Simulation summary

We ran r2SCAN shifted to the HSE06 gap on Cs₂Ba₂(CO₃)₃ in I2₁3, cubic and found that its static index of refraction (electronic only) is 1.64, its ion-clamped dielectric constant is 2.69, its n at 589 nm is 1.65, its Abbe value is 60, its photon energy hν at the 1 per micron onset of direct absorption is 6.53 eV and its calculated absorption onset energy minus bandgap is 0.28 eV.

We ran r2SCAN shifted to the HSE06 gap on Na₄SnS₄ (sodium tetrathiostannate) in P4̄2₁c, tetragonal and found that its static index of refraction (electronic only) is 2.01, its ion-clamped dielectric constant is 4.04, its n at 589 nm is 2.10, its optical birefringence (λ → ∞) is 0.013, its birefringence value (Δn) at λ = 589 nm is 0.010 and its Abbe value is 15.

When YCuSnS3 in Ama2 is calculated with r2SCAN shifted to the HSE06 gap, the static index of refraction (electronic only) is 2.79, the ion-clamped dielectric constant is 7.77, the n at 589 nm is 3.07, the optical birefringence (λ → ∞) is 0.061, the birefringence value (Δn) at λ = 589 nm is 0.087 and the photon energy hν at the 1 per micron onset of direct absorption is 2.62 eV.

When K₂NaErCl₆ in P2₁/c, monoclinic is calculated with r2SCAN+rVV10 shifted to the HSE06 gap, the static index of refraction (electronic only) is 1.64, the ion-clamped dielectric constant is 2.71, the n at 589 nm is 1.67, the optical birefringence (λ → ∞) is 0.003, the birefringence value (Δn) at λ = 589 nm is 0.003 and the Abbe value is 46.

When PtSeS in C2/m, monoclinic is calculated with r2SCAN+rVV10 shifted to the HSE06 gap, the static index of refraction (electronic only) is 3.60, the ion-clamped dielectric constant is 13.0, the n at 589 nm is 4.89, the optical birefringence (λ → ∞) is 0.493, the birefringence value (Δn) at λ = 589 nm is 1.304 and the photon energy hν at the 1 per micron onset of direct absorption is 1.63 eV.

We ran r2SCAN+rVV10 shifted to the HSE06 gap on Cs3Tl3PbBr8 in R-3m and found that its static index of refraction (electronic only) is 1.86, its ion-clamped dielectric constant is 3.47, its n at 589 nm is 1.92, its optical birefringence (λ → ∞) is 0.014, its birefringence value (Δn) at λ = 589 nm is 0.018 and its Abbe value is 20.

We ran r2SCAN+rVV10 shifted to the HSE06 gap on Ge₃Se₂I₂ in C2/m, monoclinic and found that its static index of refraction (electronic only) is 3.87, its ion-clamped dielectric constant is 14.9, its n at 589 nm is 5.30, its optical birefringence (λ → ∞) is 0.938, its birefringence value (Δn) at λ = 589 nm is 1.804 and its photon energy hν at the 1 per micron onset of direct absorption is 1.24 eV.

When C₁₄H₄Br₁₀ in P1̄, triclinic is calculated with r2SCAN+rVV10 shifted to the HSE06 gap, the static index of refraction (electronic only) is 1.96, the ion-clamped dielectric constant is 3.83, the n at 589 nm is 2.02, the optical birefringence (λ → ∞) is 0.478, the birefringence value (Δn) at λ = 589 nm is 0.539 and the Abbe value is 21.

We ran r2SCAN+rVV10 shifted to the HSE06 gap on C₇H₄N₂O₂Se in P2₁, monoclinic and found that its static index of refraction (electronic only) is 1.95, its ion-clamped dielectric constant is 3.79, its n at 589 nm is 2.08, its optical birefringence (λ → ∞) is 0.567, its birefringence value (Δn) at λ = 589 nm is 0.743 and its Abbe value is 6.0.

We ran r2SCAN+rVV10 shifted to the HSE06 gap on C₁₅H₁₁NO₃ in P1̄, triclinic and found that its static index of refraction (electronic only) is 1.89, its ion-clamped dielectric constant is 3.58, its n at 589 nm is 1.98, its optical birefringence (λ → ∞) is 0.632, its birefringence value (Δn) at λ = 589 nm is 0.783 and its Abbe value is 12.

When CuSiF₆·4H₂O in P2₁/c, monoclinic is calculated with r2SCAN+rVV10 shifted to the HSE06 gap, the static index of refraction (electronic only) is 1.42, the ion-clamped dielectric constant is 2.01, the n at 589 nm is 1.42, the optical birefringence (λ → ∞) is 0.011, the birefringence value (Δn) at λ = 589 nm is 0.011 and the Abbe value is 110.

We ran r2SCAN shifted to the HSE06 gap on Cs₂RbFe(CN)₆ in P2₁/c, monoclinic and found that its static index of refraction (electronic only) is 1.57, its ion-clamped dielectric constant is 2.46, its n at 589 nm is 1.59, its optical birefringence (λ → ∞) is 0.015, its birefringence value (Δn) at λ = 589 nm is 0.015 and its Abbe value is 41.

We ran r2SCAN shifted to the HSE06 gap on ZnV₂O₆ (zinc metavanadate) in P1̄, triclinic and found that its static index of refraction (electronic only) is 2.28, its ion-clamped dielectric constant is 5.20, its n at 589 nm is 2.38, its optical birefringence (λ → ∞) is 0.132, its birefringence value (Δn) at λ = 589 nm is 0.153 and its Abbe value is 18.

When Li₂P₂Se₆ in C2/m, monoclinic is calculated with r2SCAN shifted to the HSE06 gap, the static index of refraction (electronic only) is 2.62, the ion-clamped dielectric constant is 6.86, the n at 589 nm is 3.04, the optical birefringence (λ → ∞) is 0.351, the birefringence value (Δn) at λ = 589 nm is 0.472 and the photon energy hν at the 1 per micron onset of direct absorption is 2.25 eV.

We ran r2SCAN+rVV10 shifted to the HSE06 gap on Na2SrHgBr6 in R3 and found that its static index of refraction (electronic only) is 1.86, its ion-clamped dielectric constant is 3.44, its n at 589 nm is 1.92, its optical birefringence (λ → ∞) is 0.010, its birefringence value (Δn) at λ = 589 nm is 0.010 and its Abbe value is 18.

When ZnAl₂GeN₄ in I4̄2m, tetragonal is calculated with r2SCAN shifted to the HSE06 gap, the static index of refraction (electronic only) is 2.12, the ion-clamped dielectric constant is 4.52, the n at 589 nm is 2.17, the optical birefringence (λ → ∞) is 0.008, the birefringence value (Δn) at λ = 589 nm is 0.007 and the Abbe value is 33.

When CdSeCl in P2/m, monoclinic is calculated with r2SCAN+rVV10 shifted to the HSE06 gap, the static index of refraction (electronic only) is 2.18, the ion-clamped dielectric constant is 4.76, the n at 589 nm is 2.32, the optical birefringence (λ → ∞) is 0.199, the birefringence value (Δn) at λ = 589 nm is 0.262 and the photon energy hν at the 1 per micron onset of direct absorption is 2.65 eV.

We ran r2SCAN+rVV10 shifted to the HSE06 gap on K₃Ce₂ScSe₆ in C2/m, monoclinic and found that its static index of refraction (electronic only) is 2.10, its ion-clamped dielectric constant is 4.42, its n at 589 nm is 2.17, its optical birefringence (λ → ∞) is 0.114, its birefringence value (Δn) at λ = 589 nm is 0.135 and its Abbe value is 21.

We ran r2SCAN+rVV10 shifted to the HSE06 gap on C12H26Br2CaN6O8 in P-1 and found that its static index of refraction (electronic only) is 1.64, its ion-clamped dielectric constant is 2.69, its n at 589 nm is 1.66, its optical birefringence (λ → ∞) is 0.140, its birefringence value (Δn) at λ = 589 nm is 0.151 and its Abbe value is 43.

When KLiTlF5 in C2/c is calculated with r2SCAN shifted to the HSE06 gap, the static index of refraction (electronic only) is 1.46, the ion-clamped dielectric constant is 2.14, the n at 589 nm is 1.48, the optical birefringence (λ → ∞) is 0.022, the birefringence value (Δn) at λ = 589 nm is 0.024 and the Abbe value is 49.

When Cs2CrVS4 in Fddd is calculated with r2SCAN+rVV10 shifted to the HSE06 gap, the static index of refraction (electronic only) is 2.37, the ion-clamped dielectric constant is 5.63, the n at 589 nm is 2.67, the optical birefringence (λ → ∞) is 0.604, the birefringence value (Δn) at λ = 589 nm is 1.518 and the photon energy hν at the 1 per micron onset of direct absorption is 1.28 eV.

We ran r2SCAN+rVV10 shifted to the HSE06 gap on C₁₄H₉F₅N₂O₂ in P2₁, monoclinic and found that its static index of refraction (electronic only) is 1.74, its ion-clamped dielectric constant is 3.02, its n at 589 nm is 1.78, its optical birefringence (λ → ∞) is 0.254, its birefringence value (Δn) at λ = 589 nm is 0.285 and its Abbe value is 24.

We ran r2SCAN shifted to the HSE06 gap on CuV₂O₆ (copper metavanadate) in C2/c, monoclinic and found that its static index of refraction (electronic only) is 2.10, its ion-clamped dielectric constant is 4.40, its n at 589 nm is 2.17, its optical birefringence (λ → ∞) is 0.184, its birefringence value (Δn) at λ = 589 nm is 0.205 and its Abbe value is 22.

When C4H4O5N in P-1 is calculated with r2SCAN+rVV10 shifted to the HSE06 gap, the static index of refraction (electronic only) is 1.71, the ion-clamped dielectric constant is 2.91, the n at 589 nm is 1.74, the optical birefringence (λ → ∞) is 0.288, the birefringence value (Δn) at λ = 589 nm is 0.322 and the Abbe value is 26.